DFT results

(101)-oriented alpha-cristobalite SiO$_{2}$ with 4.9 Q3 Si-OH surface sites per nm², band of the umbrella of CH3 bonded to N (6 modes per cell) at the reacting site after the step O-H* + Mo(NMe2)4 → O-Mo(NMe2)3* + HNMe2, A$_{cell}$ = 1.6 nm² by rev-vdW-DF2 (remark: such values missed their lab check in r2SCAN+rVV10; the product may have lower forms) → harmonic wavenumber (intensity-weighted mean) 1386 cm-1